Compound; Symmetry; System; Method; Result
BaInAlTe4; P4/nbm, #125; -; r2SCAN+rVV10; "mean on-site interatomic force constant (IFC) for Ba 53 N/m; mean on-site interatomic force constant (IFC) for In 119 N/m; mean on-site interatomic force constant (IFC) for Al 127 N/m; mean on-site interatomic force constant (IFC) for Te 90 N/m"
Cs3Re3S4I4; Fm-3m, #225; for T = 300 K; r2SCAN+rVV10; "third-order force as a percentage of the second-order force for classical thermal displacements 13; % of heat-carrying phonon scattering from 4ph processes 13; percentage of lattice thermal conductivity from wave-like tunnelling 31"